Calculations on LaFe5P3 [Pnma, No. 62] with r2SCAN meta-GGA yield a net spin moment of 0.00 μ_B/atom.
Calculations on ZrNbAl [P63/mmc, No. 194] with r2SCAN meta-GGA yield a net spin moment of 0.00 μ_B/atom.
Calculations on MnIrBe2 [Fm-3m, No. 225] with r2SCAN meta-GGA yield a net spin moment of 0.00 μ_B/atom.
With r²SCAN+U, we obtain for Ni2Ga2O5 [P-1, No. 2] (remark: the magnetic order is undecided) a net spin moment of 0.11 μ_B/atom.
With r²SCAN+rVV10, we obtain for Ti2SnO6 [P21/c, No. 14] a net spin moment of 0.00 μ_B/atom.
With r2SCAN meta-GGA, we obtain for LiBeAlO3 [R3m, No. 160] a net spin moment of 0.00 μ_B/atom.
Calculations on In2B [P6/mmm, No. 191] with r2SCAN meta-GGA yield a net spin moment of 0.00 μ_B/atom.
Calculations on Ni3Ga2Ge [C2/m, No. 12] with r2SCAN meta-GGA yield a net spin moment of 0.00 μ_B/atom.